{"compound": "c-Si", "system": "Au–Sb complex (AuSi–SbSi), charge -1, spin 1/2, about Cs symmetry, nucleus: Sb with 3 Si at 2.53 Å and 1 Au at 2.64 Å, part of the defect, 2.64 Å from the atom with the most spin", "method": "HSE", "remark": "the isotropic part lacks core polarization", "¹²¹Sb HFC tensor principal value closest to zero [MHz]": -90.5, "intermediate-magnitude principal value of the ¹²¹Sb hyperfine tensor [MHz]": -92.2, "¹²¹Sb principal hyperfine coupling constant of largest magnitude [MHz]": -96.1}